cubic FeTaF6 (space group No. 225) was studied in r2SCAN meta-GGA, where its volume equals 16 Å³ per atom.
cubic Mo6AlSi (space group No. 200) was studied in DFT (PBEsol), where its volume equals 15 Å³ per atom.
Mg5S4Te (space group I-4m2) (+0.75% biaxial strain in the (001) plane) was studied in SevenNet-0 (machine-learned potential) (remark: without LO-TO splitting), where its top optical phonon equals 336 cm⁻¹.
Within r2SCAN meta-GGA, monoclinic LiO8 (space group No. 8) (under an applied pressure of 3 GPa) is found to have a lattice constant a of 7.808 Å, a lattice constant b of 5.743 Å, a lattice constant c of 4.864 Å, a density of 2.604 g/cm³, a mean distance to the nearest neighbour of 1.310 Å and a shortest distance from Li to its first shell of neighbours of 2.003 Å.